| formula | system | method | remark | result |
|---|---|---|---|---|
| chlorinated monoclinic HfO2(-111), with 2.3 terminal Cl and 6.9 bridging Cl per nm² | reaction Cl* + MoF6 → F* + MoF5Cl, 1.31 nm² cell, gas at 10 Pa | transition-state theory on r2SCAN+rVV10 | this method missed its lab check on sticking probabilities; includes the strain of a crowded layer; the saddle covers only part of the step | kB T² d ln k/dT for the reaction from the adsorbed state at 250 °C 0.76 eV; log10 of the attempt frequency for reaction from the adsorbed state in s⁻¹ at 250 °C 10.3; log k (base 10, k in s⁻¹) for the surface reaction from the adsorbed state at 250 °C 3.0; base-10 logarithm of the reverse rate coefficient in s⁻¹ at 250 °C 2.7; log10 of the reaction probability at 250 °C -10.2 |
| Mo (110), bare | reaction WCl5 → WCl* + Cl* + Cl* + Cl* + Cl*, 1.12 nm² supercell, gas pressure 10 Pa | transition-state theory on rev-vdW-DF2//r2SCAN+rVV10 | this method missed its lab check on sticking probabilities; an upper limit; no saddle was found | log10 of the net rate per site in s⁻¹ at 150 °C, ignoring competing reactions 4.1; log10 of the net rate per site in s⁻¹ at 250 °C, ignoring competing reactions 4.1; log10 of the net rate per site in s⁻¹ at 350 °C, ignoring competing reactions 4.0; log10 of the net rate per site in s⁻¹ at 450 °C, ignoring competing reactions 4.0 |
| clean TiSi2(001) with the C54 structure | reaction MoCl5 → MoCl4* + Cl* at a full inhibitor layer of ethanol (bound by EtOH → C2H5O* + H*; 5.1 per nm²), less one molecule per cell,, 1.57 nm² supercell, gas pressure 10 Pa | transition-state theory on r2SCAN+rVV10 | not checked against measurements; from a constrained structure, not a true saddle; the inhibitors move aside, over an unknown barrier; the slab has a lower form; the top may be a constrained point on the way into the layer; with estimated vibrations | log10 of the net rate per site in s⁻¹ at 250 °C, ignoring competing reactions 0.1; log10 of the net rate per site in s⁻¹ at 400 °C, ignoring competing reactions 3.0; log10 of the net rate per site in s⁻¹ at 550 °C, ignoring competing reactions 3.6 |
| Ru (0001), bare | reaction Ru(tmm)(CO)3 → C7H5O3Ru* + H* (by C-H scission; Ru(tmm)(CO)3 = tricarbonyl(trimethylenemethane)ruthenium) at a full inhibitor layer of butyltrihydroxysilane (bound by Si(nBu)(OH)3 → SiC4H11O3* + ½ H2; 5.1 per nm²), less one molecule per cell,, A = 1.57 nm² per cell | r2SCAN+rVV10 | not checked against measurements; the reference layer relaxed to a lower form | reaction energy with the products still adsorbed, referenced to the separated reactants 0.04 eV |
| non-crystalline SiO2 with 4.1 surface OH groups per square nanometer | reaction [C4H9O3P]H* + Hf(MeCp)2Me(OMe) → [C4H9O3P]Hf(MeCp)2(OMe)* + CH4 (Hf(MeCp)2Me(OMe) = methoxo(methyl)bis(methylcyclopentadienyl)hafnium) at a full inhibitor layer of butylphosphonic acid (bound by BuPO3H2 + OH* → PC4H10O3* + H2O; 3.4 per nm²), 1.45 nm² supercell, gas pressure 10 Pa | transition-state theory on ωB97M-V//r2SCAN+rVV10 | not checked against measurements; a spectator ligand has slipped on or left its metal; from a constrained structure, not a true saddle; one patch of a glass that a learned potential made; the separated products may be too high; the slab has a lower form; the top may be a constrained point on the way into the layer; with estimated vibrations | log10 of the net rate per site in s⁻¹ at 150 °C, ignoring competing reactions -7.0; log10 of the net rate per site in s⁻¹ at 250 °C, ignoring competing reactions -6.2; log10 of the net rate per site in s⁻¹ at 350 °C, ignoring competing reactions -5.7 |
| amorphous Al2O3 with 7.2 OH per nm² | reaction [C7H5O2]* + MoCl5 → Cl* + [C7H5O2]MoCl4* at a full inhibitor layer of benzoic acid (bound by PhCOOH + OH* → C7H5O2* + H2O; 4.5 per nm²), 1.11 nm² cell | HSE06-D3(BJ)//r2SCAN+rVV10 | not checked against measurements; from a constrained structure, not a true saddle; its electronic state is in doubt; one patch of a glass that a learned potential made; the slab has a lower form | reaction barrier from the adsorbed state 3.94 eV |
| bare TiN(100) | reaction [C2H5S]* + Ru(EtCp)2 → EtCp* + [C2H5S]Ru(EtCp) (Ru(EtCp)2 = bis(ethylcyclopentadienyl)ruthenium) at a full inhibitor layer of diethyl sulfide (bound by Et2S → C2H5S* + C2H5*; 2.2 per nm²), 1.78 nm² cell | r2SCAN+rVV10 | not checked against measurements | reaction energy with the products still adsorbed, referenced to the separated reactants 0.75 eV |
| Co (0001), bare | reaction Ru(acac)3 → C15H20O6Ru* + H* (by C-H scission; Ru(acac)3 = tris(acetylacetonato)ruthenium), A = 1.47 nm² per cell | optB88-vdW//r2SCAN+rVV10 | not checked against measurements | reaction energy with the products still adsorbed, referenced to the separated reactants -1.87 eV |